the reaction Ru(Me-amd)2(CO)2* + H* → Ru(Me-amd)(CO)2* + HMe-amd* on Ru(0001) precovered with 5.0 H per nm² (1.59 nm² cell, HMe-amd: N,N'-dimethylacetamidine, Me-amd: N,N'-dimethylacetamidinate) was studied in harmonic transition-state theory on optB88-vdW//rev-vdW-DF2 (remark: the same calculation in rev-vdW-DF2 missed its lab check on clean surfaces' barriers; the saddle has no imaginary mode on a rigid slab; the search may have missed a lower arrangement of the layer; the barrier may be too low, as DFT didn't follow the whole path; DFT didn't follow the whole path; may be too fast, as any rise to the separated fragments isn't counted), where its log10 of the forward rate constant in site⁻¹ s⁻¹ at 200 °C and unit coverages equals 6.1, its log10 of the forward rate constant in site⁻¹ s⁻¹ at 300 °C and unit coverages equals 7.4 and its log10 of the forward rate constant in site⁻¹ s⁻¹ at 400 °C and unit coverages equals 8.3.